Computed values

## MgCu2SiSe3Te (space group Cm), Sb substituting for Si, 1 in 4
HSE06 results
theoretical width of the largest electronic gap close to E$_{F}$: 1.071 eV
theoretical gap between the highest occupied and lowest unoccupied levels: 0.000 eV

## Al$_{3}$Ta$_{2}$Hf$_{4}$C$_{3}$ (space group C2/c, no. 15), point defect Va$_\text{Hf}$[0] (site 1 of 2), relative to the pure elements, supercell of 24 atoms
r2SCAN results
formation enthalpy: 4.91 eV

## MnSc$_{2}$Ge$_{2}$ (space group P4/mbm, no. 127)
r2SCAN+rVV10 results
remark: not the ground state
theoretical electronic band gap: 0.00 eV

## CoFe$_{4}$Zr$_{5}$(110) (space group P4/mmm, no. 123), 6.6 Å thin film
r2SCAN results
total magnetic moment per atom: 0.54 μB per atom